DFT results

NbS3-I (P-1), Cr substituting for Nb (site 1 of 2), 1 in 8 by rVV10 => substitution energy 1.7 eV
Se₂TeZn₃ (I4̄m2), S atom occupying a Se lattice site (SSe), 1 in every 10 substituted by vdW-DF3-opt2 (remark: doubtful: it includes the strain energy of another functional's geometry) => substitution energy -0.3 eV
GeNiPd (P31m), Ga atom occupying a Ge lattice site (GaGe) (next to 6 Ni and 3 Pd), 1 in every 9 substituted by HSE => substitution energy 0.2 eV
AgAu₄Ga₃La₂ (C222), Li atom occupying an Au lattice site (LiAu) (site 2 of 3), 1 in every 12 substituted by HSE => substitution energy 0.4 eV
rhombohedral KNbO3 (R3m), Se substituting for O, 1 in 21 by r2SCAN+D3(BJ)-ATM => substitution energy 5.0 eV
AuHf₃Sb₂Zr₃ (P31m), Bi atom occupying a Sb lattice site (BiSb), 1 in every 6 substituted by LDA (remark: doubtful: it includes the strain energy of another functional's geometry) => substitution energy 1.0 eV
InNi₂Np₂ (P4/mbm), Sn atom occupying an In lattice site (SnIn), 1 in every 6 substituted by MACE-MPA-0 (machine-learned potential) (remark: not the ground state) => substitution energy -0.5 eV
HfPd₃SeTe₇ (P3m1), Br atom occupying a Te lattice site (BrTe) (site 2 of 7), 1 in every 21 substituted by rVV10 => substitution energy -0.7 eV
LuZn12 (C2/m), In substituting for Zn (10-fold site), 1 in 24 by HSE => substitution energy 0.7 eV
NbS₃Se₅W₃ (P3m1), Cl atom occupying a S lattice site (ClS) (site 1 of 3), 1 in every 9 substituted by PET-OMat-S (machine-learned potential) (remark: doubtful: it includes the strain energy of another functional's geometry) => substitution energy 0.8 eV
BiGa₅Sr₅ (P6̄m2), Pb atom occupying a Bi lattice site (PbBi), 1 in every 4 substituted by HSE => substitution energy 0.6 eV
Pt6Cu5 (P1), Zn substituting for Cu (site 4 of 5), 1 in 15 by r²SCAN => substitution energy -0.8 eV
2H-S₂Ta, I atom occupying a S lattice site (IS), 1 in every 16 substituted by r2SCAN+D3(BJ) => substitution energy 0.4 eV
Ca2Ni12P7 (P-6), S substituting for P (9-fold site), 1 in 14 by HSE => substitution energy 0.3 eV
GeIn₂SnTe₄ (P2/m), Sb atom occupying a Ge lattice site (SbGe), 1 in every 4 substituted by r2SCAN+SOC (remark: doubtful: it includes the strain energy of another functional's geometry) => substitution energy -0.1 eV
Hf5Si3 (P-31m), Pd substituting for Hf (15-fold site), 1 in 30 by SevenNet-0 (machine-learned potential) => substitution energy 0.7 eV